1. Mg₂CdSeS₂ (Cmc2₁), As substitutional on S: the study of a defect (r2SCAN+rVV10, against HSE06's band edges) defect formation energy E_f (E_F at midgap, most favorable chemical potentials) 1.61 eV
2. Ag₂CuPTe₄ (I-4), Li at an interstitial site: the study of a defect (r2SCAN+rVV10, against HSE06's band edges) defect formation energy E_f (E_F at midgap, most favorable chemical potentials) 0.60 eV, ΔE_f of the interstitial (E_F at mid-gap, μ of the pure element) -1.16 eV
3. Ti₃PbC₂ (P6₃/mmc): r2SCAN crystal density 7.58 g/cm³, energy of cohesion 6.16 eV/atom, D(E_F) 0.343 per eV per atom
4. 9R perovskite BaSiO₃, Ga at an interstitial site: r2SCAN, against HSE06's band edges defect donor level below the conduction band edge 1.38 eV, energy of the defect's acceptor level (E_VBM = 0) 4.10 eV, deepest defect level measured from the nearest band edge 1.98 eV
5. YAlGeO5 (Pbam): r2SCAN shear modulus 107 GPa, Young's modulus E 273 GPa
6. HfTi2AlN (Cmcm), (010) surface: r2SCAN H₂O adsorption energy ΔE_ads in the molecular state from r2SCAN -0.97 eV
7. AgCd₂AlS₄ (I-42m): r2SCAN+rVV10 minimum site-exchange energy of two unlike atoms 0.38 eV
8. Li₃ReN₃ (P2₁/c): r2SCAN magnetization M 0.00 Bohr magnetons per atom
9. Ba₂LaTaO₆ (C2/m): G0W0 with spin-orbit coupling theoretical electronic band gap 5.56 eV
10. NdTa3O9 (P21/m): HSE06 (remark: 4f levels left out) theoretical electronic band gap 4.79 eV
11. Sr₇Cu₈ZnO₁₆ (Cm): r2SCAN+U maximum local magnetic moment 0.55 μB, μ_0M_s 0.00 T
12. Ru₂B₃ (P6₃/mmc): r2SCAN crystal density 8.33 g/cm³, decomposition energy ΔE_d (compound minus competing phases) -28 meV/atom, energy of cohesion 6.59 eV/atom, D(E_F) 0.19 per eV per atom [experiment: density = 8.32 g/cm³ (hexagonal, theoretical density)]